Computed values

K2PtS2 (Cmc21) by DFT-HSE06 -> theoretical E_g^dir 2.933 eV
Ga5AlP4As2 (P3m1), -1% uniaxial strain along [11-20] by DFT-HSE06 -> theoretical E_g^dir 1.667 eV, elastic strain energy 0.858 meV/atom, uniaxial stress (tension positive) -1.278 GPa
Li2TlPBr6 (R-3) by DFT-HSE06 -> theoretical E_g^dir 2.853 eV
CaZrPbO5 (P-1), +2.4% uniaxial strain along [100], other dimensions held by DFT-HSE06 -> theoretical E_g^dir 2.963 eV
ordered GaSb0.75P0.25 (P-43m), -1.5% uniaxial deformation along [111] by HISS -> theoretical E_g^dir 1.163 eV, elastic strain energy 2.354 meV/atom, uniaxial stress (tension positive) -1.940 GPa
ordered CuZn0.5Cd0.5VO4 (C2/m), (001)-plane biaxial strain: +4.5% by DD-RSH-CAM -> theoretical E_g^dir 4.172 eV
Ga2STe2 (Imm2) by DFT-PBEsol -> theoretical E_g^dir 1.427 eV
ordered CdSe0.125Te0.875 (P-42m), at the lattice parameters of Hg8SeTe7 by GW (G0W0@r²SCAN) -> theoretical E_g^dir 1.557 eV
KAgZrF6 (P312) by WC -> theoretical E_g^dir 3.409 eV
Rb2ZnCl4 (I4/mmm), at the lattice parameters of Rb2CdCl4 by LDA+U -> theoretical E_g^dir 3.405 eV
Ag3As11 (Cm), +2% biaxial strain parallel to (001), zero out-of-plane strain by optB88-vdW -> theoretical E_g^dir 0.694 eV
BaBO3 (P1), at 3 GPa by GW (G0W0@HSE06) -> theoretical E_g^dir 6.830 eV